Calculated properties

Compound & Symmetry & Method & Remark & E_mix (ref. SiO2 and GeO2, both P6322) [meV/atom] \\
\hline
ordered Si0.25Ge0.75O2 & P3 & r²SCAN+rVV10 & doubtful: it includes the strain energy of another functional's geometry & 7.207 \\